Formula & Space group & System & Theory & Remark & Maximum zone-center phonon frequency (no LO-TO splitting) [cm-1] \\
\hline
TaVPd$_2$Al$_2$ & P-4m2, no. 115 & - & MACE-MPA-0 (machine-learned potential) & without LO-TO splitting & 273 \\
Pb3Zn2Se5 & C2/m & - & GGA-PBEsol & without LO-TO splitting & 252 \\
NbW$_2$Au$_3$ & P4/mmm, no. 123 & - & GGA-PBEsol & without LO-TO splitting & 198 \\
TaPt$_2$ & Immm, no. 71 & - & r2SCAN meta-GGA & without LO-TO splitting & 171 \\
Mo$_3$Co$_2$Ni & P-6m2, no. 187 & on the lattice of Mo3Ru2Ni & r2SCAN meta-GGA & without LO-TO splitting & 199 \\
Mg2Cu3S4Te & R3m & - & r2SCAN meta-GGA & without LO-TO splitting & 405 \\
Cd$_3$In$_2$GaP$_3$Se$_3$ & Cm, no. 8 & - & r2SCAN meta-GGA & without LO-TO splitting & 345 \\
Sr$_2$CuZnO$_4$ & P4/mmm, no. 123 & +2% biaxial strain in the (001) plane, other dimensions held & r2SCAN meta-GGA & without LO-TO splitting & 757 \\
Y$_2$Ni$_2$Te & P-6m2, no. 187 & - & SevenNet-0 (machine-learned potential) & without LO-TO splitting & 177 \\
MgBeZnSe$_3$ & P3m1, no. 156 & - & r2SCAN meta-GGA & without LO-TO splitting & 517 \\
Mg$_3$ZnO$_4$ & P3m1, no. 156 & -0.75% biaxial strain in the (0001) plane & GGA-PBEsol & without LO-TO splitting & 647 \\
Mg$_4$YSc$_3$Ir$_2$ & Amm2, no. 38 & -2.25% biaxial strain in the (010) plane, other dimensions held & PET-OMAD-S (machine-learned potential) & without LO-TO splitting & 273 \\